{"formula": "BiCoS", "sg": "Pmn2_1, no. 31", "xc": "LDA", "density of states within about 0.2 eV of the Fermi energy [states/eV per atom]": 0.423, "G_VRH [GPa]": 66.13, "Hill Young's modulus EH [GPa]": 168.1, "VRH Poisson's ratio": 0.271, "vL (polycrystal) [km s⁻¹]": 4.697, "speed of sound (shear waves, polycrystal) [km s⁻¹]": 2.632}
{"formula": "RbCsTeF6", "sg": "P3, no. 143", "case": "+1% isotropic strain within the (0001) plane", "xc": "r2SCAN", "εzz (z normal to the (0001) plane) [%]": -0.991}